{"formula": "orthorhombic BaS", "sg": "Cmcm", "experiment": "BaS (Fm-3m): band gap 4.0 eV", "xc": "HSE06+D3", "calculated band-gap energy [eV]": 2.85}
{"formula": "PrNiB", "sg": "P4/nmm", "xc": "MS2", "remark": "4f levels left out", "calculated band-gap energy [eV]": 0.00}